Simulation summary

chalcopyrite-type NaPN$_{2}$, -2.4% (001) biaxial strain, out-of-plane dimension fixed by DFT (PBEsol) → mean electron mass 0.77 electron masses
Li$_{6}$Hf$_{2}$O$_{7}$ (space group C2/c, No. 15), ε_[100] = +1.2%, uniaxial by DFT (PBE) → mean electron mass 0.84 electron masses
Ge$_{2}$In$_{2}$O$_{5}$ (space group P$\bar{3}$m1, No. 164) by r²SCAN+rVV10 → mean electron mass 0.21 electron masses
SnGe2O6 (space group C222), at 5 GPa by mBJ → mean electron mass 0.55 electron masses
La$_{2}$PbHfO$_{6}$ (space group R$\bar{3}$, No. 148), at 8 gigapascals by DFT (PBE) → mean electron mass 1.38 electron masses
Cd3ZnS3Se (space group Imm2) by DFT (PBEsol) → mean electron mass 0.11 electron masses
Li$_{2}$SrSnS$_{4}$ (space group I$\bar{4}$2m, No. 121), ε_[100] = +1.2%, uniaxial by PBE+D3(BJ) (remark: doubtful) → mean electron mass 0.77 electron masses
zinc pyroarsenate (space group C2/m, No. 12) by DFT (PBEsol) → mean electron mass 0.28 electron masses
ordered PbHf$_{0.5}$Ti$_{0.5}$O$_{3}$ (space group P4/mmm, No. 123), at 3 gigapascals by optB86b-vdW → mean electron mass 0.75 electron masses
HfSnO$_{4}$ (space group P2/c, No. 13), -3.6% (010) biaxial strain, out-of-plane dimension fixed by DFT (PBE) → mean electron mass 0.49 electron masses
ordered SnZr$_{0.5}$Ti$_{0.5}$O$_{3}$ (space group P4mm, No. 99) by revTPSS (remark: doubtful) → mean electron mass 0.88 electron masses
GeSi3O8 (space group P-4m2) by rSCAN → mean electron mass 0.58 electron masses
Rb$_{2}$PbSnI$_{6}$ (space group P4/mmm, No. 123) by DFT (PBE) → mean electron mass 0.14 electron masses
Sn3GeO8 (space group C2/m), +4.5% biaxial strain in the (010) plane by DFT (PBEsol) → mean electron mass 0.18 electron masses
MoSSe (space group P$\bar{6}$m2, No. 187), -2.25% (0001) biaxial strain, out-of-plane dimension fixed by DFT-LDA → mean electron mass 0.43 electron masses
calcium titanate (space group P4mm, No. 99), cell parameters taken from PbTiO$_{3}$ by DFT (PBEsol) (remark: doubtful) → mean electron mass 0.73 electron masses
ordered Ga$_{0.5}$In$_{1.5}$O$_{3}$ (space group Pm, No. 6), ε_[100] = +2%, uniaxial by DFT (PBEsol) → mean electron mass 0.15 electron masses
orthorhombic silicon diselenide (space group Ibam, No. 72) by rev-vdW-DF2 → mean electron mass 0.58 electron masses
ordered LiTa$_{0.5}$Nb$_{0.5}$O$_{3}$ (space group R3, No. 146) by TPSS (remark: doubtful) → mean electron mass 1.38 electron masses
Sr$_{2}$AlSbO$_{6}$ (space group Fm$\bar{3}$m, No. 225) by DFT (PBE) → mean electron mass 0.28 electron masses
ordered Hf$_{0.25}$Zr$_{0.75}$O$_{2}$ (space group I$\bar{4}$2m, No. 121), ε_[001] = +0.5%, uniaxial by DFT (PBE) → mean electron mass 0.86 electron masses
ordered Bi$_{2}$Se$_{1.5}$Te$_{1.5}$ (space group P2/m, No. 10) by rev-vdW-DF2 (remark: doubtful: the gap is so narrow that the bands may be inverted) → mean electron mass 0.09 electron masses
ordered Sc$_{0.5}$In$_{0.25}$Al$_{0.25}$N (space group Cmmm, No. 65) by DFT-LDA (remark: doubtful) → mean electron mass 0.26 electron masses
yttrium sesquichloride (space group C2/m, No. 12), under biaxial strain of +1.2% in the (001) plane by AM05 (remark: doubtful) → mean electron mass 1.61 electron masses
cadmium iodide, sheet by DFT-LDA → mean electron mass 0.42 electron masses
K$_{3}$Ca$_{2}$Cl$_{7}$ (space group I4/mmm, No. 139) by DFT (PBEsol) → mean electron mass 0.46 electron masses
InGaS2 (space group R3m) by r²SCAN+D3(BJ) → mean electron mass 0.20 electron masses
BN (space group P63/mmc), +3.6% biaxial strain in the (0001) plane, other dimensions held by optB88-vdW → mean electron mass 0.49 electron masses
NaBiTiSnO$_{6}$ (space group R3, No. 146), ε_[11$\bar{2}$0] = -3%, uniaxial by DFT (PBEsol) → mean electron mass 0.75 electron masses
orthorhombic AlNa3CSe (space group Ima2), +2% biaxial strain in the (001) plane, other dimensions held by WC → mean electron mass 0.16 electron masses
ordered GeS$_{0.25}$Se$_{0.25}$Te$_{0.5}$, sheet by rev-vdW-DF2 (remark: doubtful) → mean electron mass 0.40 electron masses
demicheleite-(Br) (BiSBr) (space group Pnma), +2.25% uniaxial strain along [010], other dimensions held by PBE+D3(BJ) → mean electron mass 0.40 electron masses